With r2SCAN+rVV10, we obtain for the short-circuited TiN(111)/Pca2_1-Hf<sub>0.5</sub>Zr<sub>0.5</sub>O<sub>2</sub>(001)/TiN(111) heterostructure with each electrode terminated by its Ti plane (8 cation planes thick, ordered alloy, rock-salt TiN strained to fit the film, abrupt single-domain model, polarization counted from cubic fluorite, polarized from bottom to top, with one added O atom between cation planes 5 and 6 from the bottom, one per 79 Å², neutral cell, planes counted from the interface that the polarization points away from) (remark: not checked against measurements; the added atom left the layer that it was put in; the film became distorted at an interface) a Bader charge averaged over the cations in cation plane 7 of 2.64 e and a Bader charge averaged over the cations in cation plane 8 of 1.98 e.

Calculations on the Ir(EtCp)(COD)/CH<sub>3</sub>CH<sub>2</sub>OH thermal ALD process for Ir on Ir(111) (doses: 10 Pa for 2 s then 100 Pa for 10 s, with 5 s purges, cod: 1,5-cyclooctadiene) with a mean-field microkinetic model on RPBE//rev-vdW-DF2 (worse than guessing on published processes) (remark: this model missed its lab check; the model has no sink for the precursor's carbon, so any that stays limits growth; no growth of Ir, with solid C favoured; that may be false, as this functional puts deposition too far uphill) yield a net Ir gain per ALD cycle at a substrate temperature of 400 °C of 0.00 atoms/nm².

With harmonic transition-state theory on RPBE//rev-vdW-DF2, we obtain for the elementary step Al(CH₃CH(CH₂)CH₃)3* + RuCl₂(CO)₃* → Al(CH₃CH(CH₂)CH₃)3Cl* + RuCl(CO)₃* on RuAl(110) with mixed Al/Ru termination (remark: close to its periodic image, so may depend on the cell's size; a much lower path may exist; only an estimate, as no saddle converged) a log10 k<sub>fwd</sub> (s⁻¹ per site, unit coverages) at 200 °C of -17.1, a log10 k<sub>fwd</sub> (s⁻¹ per site, unit coverages) at 300 °C of -11.7, a log10 k<sub>fwd</sub> (s⁻¹ per site, unit coverages) at 400 °C of -7.9 and a log₁₀(k_−1/s⁻¹), reverse step, per site with θ = 1 for each reacting adsorbate, T = 300 °C of -11.1.

With HSE06-D3(BJ)//r2SCAN+rVV10, we obtain for the reaction La* + 3 F* + 3 H2O(g) → La vacancy + La(OH)3(g) + 3 HF(g) at a top La atom (originally bonded to 9 F) on LaF<sub>3</sub> (0001) (1.33 nm² cell) (remark: r2SCAN+rVV10 missed its lab check on which materials etch) an overall energy of reaction per atom etched of 7.97 eV.

Calculations on a C atom (in C9H17HfN2O3; bonded to H, 2 C and Hf; C-C 1.38 to 1.42 Å, C-Hf 2.52 Å) of the adsorbed product of the step O-Hf(C5H5)(NMe2)2* + O3 → O-Hf(NMe2)2(C5H5O3)* (earlier: HfCp(NMe2)3 binds at O-H and loses NMe2 as HNMe2) on hydroxylated m-HfO<sub>2</sub>(-111) slab with 2.3 singly coordinated and 2.3 bridge-bonded OH groups per nm² of surface (coverage 0.76 per nm²) with PBEsol ΔSCF on r2SCAN+rVV10 geometries (remark: not checked against measurements; the product may have lower forms) yield a C 1s binding energy shift relative to C bonded to H, 2 C and Hf in gas-phase HfCp(NMe2)3 of 0.00 eV.

With RPBE, we obtain for substitutional P on a Cu site at the metastable Al-terminated θ-CuAl<sub>2</sub>(001)/Ta-terminated WC-type TaN(0001) coincidence interface (one solute atom per 1.08 nm², matched at 3:15 surface cells, rotated by 15°, TaN strained by 0.1% and -3.7%) (remark: the same calculation in r2SCAN missed its lab check; an idealized interface, with no sites tried inside the TaN; the clean interface may be only metastable; the fracture surfaces are metastable; a lower, rearranged form isn't counted; the conductor would break within itself first) a solute-induced change in the work of separation per solute atom in the Rice-Wang model, solute on the CuAl<sub>2</sub> side after fracture (negative = embrittling) of -0.38 eV.

Calculations on polar orthorhombic (Pca21) HfO2 with Si on 3.12% of the cation sites and Ce on 3.12% of the cation sites (stress-free, one quasi-random Hf30SiCeO64 cell, single domain, axis 1 the long one and 3 along the polarization as counted from fluorite) with HSE06 (remark: not checked against measurements) yield a second-order elastic constant C44 of 75 GPa, a second-order elastic constant C55 of 68 GPa and a second-order elastic constant C66 of 96 GPa.

Calculations on a nearest-neighbor Ge<sub>Al</sub>–v<sub>N</sub> pair in wurtzite AlN (net spin 0 μB at charge 0 and 1 μB at charge -1, in a metastable form at charge 0) with r²SCAN (remark: one charge is never the lowest (negative U); this method missed its lab check) yield an ε(0/-) − E<sub>v</sub> of 4.07 eV and an E<sub>c</sub> − ε(0/-) of 0.84 eV.